Simulation summary

1. 4H-CSi (space group P6₃mc), C–S complex (C_Si–S_C), 4H polytype, charge +1, spin 1/2, on the hexagonal site of C and the quasi-cubic site of Si, about Cs symmetry, nucleus: Si with 4 C at 1.87 to 1.90 Å, 2.63 Å from the atom with the most spin: HSE06 (remark: the isotropic part lacks core polarization) isotropic ²⁹Si hyperfine coupling a -35.6 MHz, axial ²⁹Si hyperfine coupling b (A∥ = a + 2b) -2.15 MHz
2. diamond cubic Si (space group Fd-3m), Au on Si's site next to In on Si's site, charge -1, spin 1/2, about Cs symmetry, nucleus: Si with 4 Si at 2.36 Å, 3.82 Å from the atom with the most spin, mean of 2 alike: DD-PBE0 on HSE06 geometries (remark: the isotropic part lacks core polarization) isotropic ²⁹Si hyperfine coupling a -21.5 MHz, axial ²⁹Si hyperfine coupling b (A∥ = a + 2b) -3.80 MHz